- [ZrF$_3$(OH)(H$_2$O)$_4$] species in an aqueous medium, dodecahedral geometry, singlet state: B3LYP-D4/C-PCM with 12 explicit outer waters mean bond length ⟨Zr–F⟩ 2.063 Å, average Zr–O(hydroxide) bond length 2.064 Å, average Zr–O$_w$ bond distance 2.372 Å, n$_{HB}$ donated to outer-shell waters 7, H-bond count with outer waters (solute as acceptor) 8